DFT (r2SCAN) gives Y5Si4 (P2_1/c) an electrons per atom (filled shells, Y 4d) of 2.1, a band centre from the Fermi level (filled shells, Y 4d) of -2.12 eV, an electrons per atom (filled shells, Si 3p) of 3.1 and a band centre from the Fermi level (filled shells, Si 3p) of -2.46 eV. r2SCAN+rVV10 gives YGaSe2 (R-3m) an electrons per atom (filled shells, Y 4d) of 1.8, an electrons per atom (filled shells, Ga 4s) of 1.9, a band centre from the valence band top (filled shells, Ga 4s) of -4.46 eV, an electrons per atom (filled shells, Ga 4p) of 1.0, an electrons per atom (filled shells, Se 4p) of 4.6 and a band centre from the valence band top (filled shells, Se 4p) of -3.52 eV. DFT (r2SCAN) predicts that NiZr2Se4 (Cm) has an electrons per atom (filled shells, Ni 3d) of 8.9, a band centre from the Fermi level (filled shells, Ni 3d) of -1.87 eV, an electrons per atom (filled shells, Zr 4d) of 2.8, an electrons per atom (filled shells, Se 4p) of 4.5 and a band centre from the Fermi level (filled shells, Se 4p) of -3.92 eV. r2SCAN+rVV10 predicts that LiSnCl3 (R3c) has an electrons per atom (filled shells, Sn 5s) of 1.9, a band centre from the valence band top (filled shells, Sn 5s) of -4.00 eV, an electrons per atom (filled shells, Sn 5p) of 1.4, an electrons per atom (filled shells, Cl 3p) of 5.5 and a band centre from the valence band top (filled shells, Cl 3p) of -2.03 eV. DFT (r2SCAN) gives CsLaCdO3 (P2_1/m) an electrons per atom (filled shells, Cs 5p) of 5.9, a band centre from the valence band top (filled shells, Cs 5p) of -7.45 eV, an electrons per atom (filled shells, La 5d) of 1.2, a band centre from the valence band top (filled shells, La 5d) of -1.48 eV, an electrons per atom (filled shells, La 4f) of 0.2 and a band centre from the valence band top (filled shells, La 4f) of -0.56 eV. DFT (r2SCAN) gives ScOsGe2 (Pbam) an electrons per atom (filled shells, Ge 4p) of 2.9 and a band centre from the Fermi level (filled shells, Ge 4p) of -3.84 eV. r2SCAN+rVV10 gives C22H20N6NiS4 (P-1) an electrons per atom (filled shells, H 1s) of 0.6, a band centre from the valence band top (filled shells, H 1s) of -6.91 eV, an electrons per atom (filled shells, S 3p) of 4.3 and a band centre from the valence band top (filled shells, S 3p) of -3.54 eV. r2SCAN+rVV10 predicts that C14H22N2Sn (Cmcm) has an electrons per atom (filled shells, N 2p) of 3.7, a band centre from the valence band top (filled shells, N 2p) of -4.93 eV, an electrons per atom (filled shells, H 1s) of 0.6, a band centre from the valence band top (filled shells, H 1s) of -6.30 eV, an electrons per atom (filled shells, Sn 5s) of 1.7 and a band centre from the valence band top (filled shells, Sn 5s) of -5.10 eV. DFT (r2SCAN) predicts that Rb2AgGaF6 (Fm-3m) has an electrons per atom (filled shells, Ga 4p) of 0.6, a band centre from the valence band top (filled shells, Ga 4p) of -5.17 eV, an electrons per atom (filled shells, F 2p) of 5.7 and a band centre from the valence band top (filled shells, F 2p) of -3.65 eV. r2SCAN+rVV10 gives C11H13N2O5PZn (P2_1) an electrons per atom (filled shells, C 2p) of 2.7, a band centre from the valence band top (filled shells, C 2p) of -5.22 eV, an electrons per atom (filled shells, P 3p) of 1.4, a band centre from the valence band top (filled shells, P 3p) of -7.03 eV, an electrons per atom (filled shells, O 2p) of 5.0 and a band centre from the valence band top (filled shells, O 2p) of -4.46 eV. DFT (r2SCAN) predicts that SrLaPt8B2 (P6/mmm) has an electrons per atom (filled shells, La 5d) of 2.0, a band centre from the Fermi level (filled shells, La 5d) of -3.00 eV, an electrons per atom (filled shells, La 4f) of 0.2, a band centre from the Fermi level (filled shells, La 4f) of -1.96 eV, an electrons per atom (filled shells, Pt 5d) of 9.0 and a band centre from the Fermi level (filled shells, Pt 5d) of -3.43 eV. DFT (r2SCAN) gives K(HF)2(AsF6) (C2/m) an electrons per atom (filled shells, K 3p) of 6.0, a band centre from the valence band top (filled shells, K 3p) of -8.86 eV, an electrons per atom (filled shells, As 4s) of 0.6, a band centre from the valence band top (filled shells, As 4s) of -8.24 eV, an electrons per atom (filled shells, As 4p) of 0.9 and a band centre from the valence band top (filled shells, As 4p) of -4.44 eV. r2SCAN+rVV10 gives La8As3PS4 (R-3m) an electrons per atom (filled shells, La 5d) of 2.0, an electrons per atom (filled shells, La 4f) of 0.2, a band centre from the Fermi level (filled shells, La 4f) of -2.39 eV, an electrons per atom (filled shells, As 4s) of 1.4, a band centre from the Fermi level (filled shells, As 4s) of -10.49 eV and an electrons per atom (filled shells, As 4p) of 3.7. r2SCAN+rVV10 predicts that K2LiPbBr5 (Cmc2_1) has an electrons per atom (filled shells, K 3p) of 6.0, a band centre from the valence band top (filled shells, K 3p) of -12.13 eV, an electrons per atom (filled shells, Pb 6s) of 2.0, a band centre from the valence band top (filled shells, Pb 6s) of -6.38 eV, an electrons per atom (filled shells, Pb 6p) of 1.4 and an electrons per atom (filled shells, Br 4p) of 5.6. r2SCAN+rVV10 gives CsTe2F9 (P-1) an electrons per atom (filled shells, F 2p) of 5.6 and a band centre from the valence band top (filled shells, F 2p) of -3.03 eV. r2SCAN+U gives Cu3Zn(OH)6Cl2 (R-3m) an electrons per atom (filled shells, H 1s) of 0.3, a band centre from the valence band top (filled shells, H 1s) of -6.04 eV, an electrons per atom (filled shells, Cl 3p) of 5.6 and a band centre from the valence band top (filled shells, Cl 3p) of -1.43 eV.